Simulation summary

Calculations on a (100) slab of CsHO in Pnma, #62 (t<sub>film</sub> = 8.8 Å) with HISS yield a calculated band gap of 4.62 eV.
With GAM, we obtain for Al<sub>2</sub>PtNiCo<sub>3</sub>Ti<sub>3</sub> in Cm, #8 a magnetic moment of 0.17 μB/atom.
Calculations on a neutral Mo vacancy (site 2 of 3) in a sheet of NbMo3S8 (36-atom cell) with r²SCAN yield a density of states within about 0.4 eV of the Fermi energy of 0.423 states/eV per atom.
With PBEsol+SOC, we obtain for the (110) surface of Ti5Co3Al2 in P4/mmm (4.0 Å film) a surface energy σ of 1.90 J/m².
With r²SCAN, we obtain for a (100) slab of Zn<sub>2</sub>Ag<sub>5</sub>Ba in Immm, #71 (t<sub>film</sub> = 10.4 Å) an avg. NN distance r<sub>NN</sub> of 2.699 angstrom, a separation of the film's two opposite outermost atomic planes of 8.965 angstrom and a min. internuclear distance of 2.559 angstrom.
Calculations on a (11-20) slab of In<sub>5</sub>P<sub>4</sub>As in R-3m, #166 (t<sub>film</sub> = 3.9 Å) with HSE (remark: doubtful: it includes the strain energy of another functional's geometry) yield a surface energy σ of 0.45 J/m².
With revTPSS, we obtain for a neutral Hf monovacancy (V<sub>Hf</sub>) (next to 6 Se) in Sn<sub>2</sub>Hf<sub>2</sub>S<sub>3</sub>Se<sub>5</sub> in P3m1, #156 (supercell size: 36 atoms, reference: pure elements) (remark: doubtful: it includes the strain energy of another functional's geometry) an energy of formation of 7.40 eV.
Calculations on a (11-20) slab of PtBaTe in P6<sub>3</sub>/mmc, #194 (t<sub>film</sub> = 6.9 Å) with GGA-PBEsol yield a calculated direct band gap of 0.467 eV.
With GGA-PBEsol, we obtain for GaInTe in P3m1, #156 a lowest optical-branch frequency at the BZ center (negative for an imaginary mode) of 75.04 cm^-1.
With LDA, we obtain for a neutral Sc monovacancy (V<sub>Sc</sub>) in ScMg<sub>7</sub> in I4/mmm, #139 (cell size N<sub>atoms</sub> = 72) a density of states within about 0.4 eV of the Fermi energy of 0.576 states/eV per atom.
With GGA-PBEsol, we obtain for Al<sub>2</sub>NiMn in P4/mmm, #123 an a-axis lattice constant of 2.781 angstrom, a c lattice constant of 6.297 angstrom, a crystal density of 5.716 g/cm3, an avg. NN distance r<sub>NN</sub> of 2.498 angstrom and an average bond length from Mn to its 12 closest atoms of 2.635 angstrom.
With r²SCAN, we obtain for a substitutional Cs impurity at the Sr site (Cs<sub>Sr</sub>) in AgSrP in P6<sub>3</sub>/mmc, #194 (site fraction 1/18) (remark: doubtful) a substitution energy of 2.33 eV.
Calculations on a (001) slab of ScBaTe<sub>3</sub> in C2/m, #12 (t<sub>film</sub> = 8.1 Å) with GGA-PBEsol yield a surface energy σ of 0.45 J/m².
Calculations on CdAg<sub>2</sub>GeTeS<sub>3</sub> in P1, #1 with GGA-PBEsol yield a directionally averaged hole effective mass (harmonic mean) of 0.329 m_e and an energy of mixing ΔE<sub>mix</sub> (reference states: Ag<sub>2</sub>CdGeTe<sub>4</sub> and Ag<sub>2</sub>CdGeS<sub>4</sub>, both in space group I-4) of 19.12 meV/atom.
With GGA-PBEsol, we obtain for I substituting for S (site 3 of 3) in Cd6S5Se in Pmmm (1 in 20) a substitution energy of 0.14 eV.
With HISS+SOC, we obtain for the (11-20) surface of MgCd2SSe2 in P3m1 (7.8 Å film) an ionization potential of 6.52 eV.
With GGA-PBEsol, we obtain for V<sub>7</sub>Ge in I4/mmm, #139 (remark: without LO-TO splitting) a highest-frequency Γ mode without LO–TO splitting of 305 cm^-1.
With HSE, we obtain for ScLu<sub>3</sub>H<sub>4</sub>O<sub>4</sub>Se<sub>4</sub> in Cm, #8 an energy of mixing ΔE<sub>mix</sub> (reference states: LuHOSe and ScHOSe, both in space group P21/m) of 4.048 meV/atom.
With HISS, we obtain for a neutral Co antisite on the vanadium site (Co<sub>V</sub>) in CoRhV<sub>6</sub> in Pm-3, #200 (cell size N<sub>atoms</sub> = 32) a density of states within about 0.4 eV of the Fermi energy of 0.484 states/eV per atom.
Calculations on a (100)-cut slab of Al<sub>3</sub>Mn (roughly 9 Å in thickness, outermost Al sites occupied by Zn) with GGA-PBEsol yield a WF of 4.06 eV.
With vdW-DF-cx, we obtain for CuV<sub>5</sub> in Cmmm, #65 a V/N of 12.9 Å3/atom.
With r²SCAN, we obtain for a (010) slab of YHOS in P2<sub>1</sub>/m, #11 (t<sub>film</sub> = 3.9 Å) an ionization potential of 5.30 eV.
With r2SCAN+rVV10, we obtain for a (001) slab of VP<sub>4</sub> in C2/m, #12 (t<sub>film</sub> = 9.8 Å) a WF of 5.28 eV.
With r2SCAN+SOC, we obtain for the (110) surface of MgSc2Hf in P4/mmm (6.8 Å film) a density of states within about 0.2 eV of the Fermi energy of 1.404 states/eV per atom.
With optB86b-vdW, we obtain for Fe<sub>4</sub>VTa<sub>3</sub>P<sub>4</sub> in Pm, #6 a density of states within about 0.4 eV of the Fermi energy of 0.545 states/eV per atom.
Calculations on a (10-10)-cut slab of AlMn<sub>2</sub>O<sub>6</sub> (roughly 8 angstroms thick, using the ordered phase's crystallographic axes, outermost manganese atoms replaced by chromium) with r²SCAN (remark: doubtful) yield a magnetic moment of 0.22 μB/atom.
Calculations on a (10-10) slab of Sn<sub>2</sub>Al<sub>3</sub>RhSc<sub>3</sub> in P-62m, #189 (t<sub>film</sub> = 6.0 Å) with r2SCAN+D3(BJ)+SOC yield a density of states within about 0.2 eV of the Fermi energy of 0.587 states/eV per atom.
With r²SCAN, we obtain for a (11-20) slab of PtMnBaO<sub>6</sub> in P312, #149 (t<sub>film</sub> = 10.2 Å) an ionization potential of 5.97 eV.
Calculations on a neutral N monovacancy (V<sub>N</sub>) (4-fold site) in Hf<sub>2</sub>SrN<sub>3</sub> in Immm, #71 (supercell size: 30 atoms, reference: pure elements) with PET-OMat-S (machine-learned potential) yield an energy of formation of 3.81 eV.
Calculations on an isolated sheet of Al<sub>2</sub>B<sub>4</sub>N<sub>5</sub>P in R3, #146 (2-layer-thick film) with LDA yield a calculated direct band gap of 1.040 eV.
With PET-OMat-S (machine-learned potential), we obtain for CuAg3Cd2Ge2S4Se4 in C2 a B<sub>0</sub> of 52 GPa.
With HSE, we obtain for a substitutional Sr impurity at the La site (Sr<sub>La</sub>) (site 1 of 2) in AlLaGe in P6<sub>3</sub>/mmc, #194 (site fraction 1/12) a substitution energy of 0.89 eV.